DFT results

1. bare copper(111), reaction Ru(EtCp)2 → Ru(EtCp)* + EtCp* (Ru(EtCp)2 = bis(ethylcyclopentadienyl)ruthenium) at a full inhibitor layer of benzenethiol (bound by PhSH → C6H5S* + ½ H2; 5.4 per nm²), less one molecule per cell,, in-plane cell area 1.48 nm²: r²SCAN+rVV10 (remark: not checked against measurements; a surface atom is drawn up, over an unknown barrier; from a constrained structure, not a true saddle) transition-state energy (relative to the separated reactants) 3.45 eV, activation barrier (from the adsorbed state) 4.06 eV, shift of the transition-state energy by the inhibitor (inhibited less uninhibited surface, each at its best site) 3.58 eV
2. amorphous SiO₂ with 4.1 OH/nm², reaction O-H* + HfCp2Me2 → O-Hf(C5H5)2Me* + CH4 (HfCp2Me2 = bis(cyclopentadienyl)dimethylhafnium) at a full inhibitor layer of butylphosphonic acid (bound by BuPO3H2 + OH* → PC4H10O3* + H2O; 3.4 per nm²), in-plane cell area 1.45 nm²: rev-vdW-DF2//r²SCAN+rVV10 (remark: not checked against measurements; from a constrained structure, not a true saddle; one patch of a glass that a learned potential made; the slab has a lower form) transition-state energy (relative to the separated reactants) 2.93 eV, activation barrier (from the adsorbed state) 3.70 eV, shift of the transition-state energy by the inhibitor (inhibited less uninhibited surface, each at its best site) 3.65 eV
3. NH₂/NH-terminated amorphous Si₃N₄ (4.3 NH₂/nm², 4.3 NH/nm²), reaction N-H* + Hf(NMe2)4 → N-Hf(NMe2)3* + HNMe2 (Hf(NMe2)4 = tetrakis(dimethylamido)hafnium) at a full inhibitor layer of hexafluoroacetylacetone (enol) (bound by Hhfac + NH2* → C5HO2F6* + NH3; 1.7 per nm²), less one molecule per cell,, in-plane cell area 1.16 nm²: rev-vdW-DF2//r²SCAN+rVV10 (remark: not checked against measurements; its edge-sharing tetrahedra may be unusually reactive; one patch of a glass that a learned potential made; the slab has a lower form) transition-state energy (relative to the separated reactants) -0.29 eV, activation barrier (from the adsorbed state) 0.62 eV, shift of the transition-state energy by the inhibitor (inhibited less uninhibited surface, each at its best site) 0.35 eV, reaction energy (from the separated reactants to the adsorbed products) -1.04 eV, reaction energy (from the separated reactants to the separated products) -0.60 eV
4. clean TiN(100) surface, reaction [C2H3O2]* + Ru(tmm)(CO)3 → [C2H3O2]Ru(tmm)(CO)2* + CO (Ru(tmm)(CO)3 = tricarbonyl(trimethylenemethane)ruthenium) at a full inhibitor layer of acetic acid (bound by AcOH → C2H3O2* + ½ H2; 5.6 per nm²), in-plane cell area 1.78 nm²: optB88-vdW//r²SCAN+rVV10 (remark: not checked against measurements; from a constrained structure, not a true saddle) transition-state energy (relative to the separated reactants) 3.56 eV, activation barrier (from the adsorbed state) 4.17 eV